Calculated properties

indium at the (202̄1)[12̄10] symmetric tilt grain boundary in hcp ruthenium, solute swapped for a Ru atom 2.4 Å from the plane of the boundary, one per 0.72 nm² of boundary area
functional: DFT (r2SCAN)
remark: this method missed its lab check
energy of the segregated solute minus that of the solute on a substitutional site in bulk Ru: -0.21 eV